DFT results

KF (Fm-3m) (on the r2SCAN structure) was studied in an optimally tuned hybrid, where its calculated direct band gap equals 11.69 eV. Experiment gives it a band gap of 10.7 eV (rocksalt).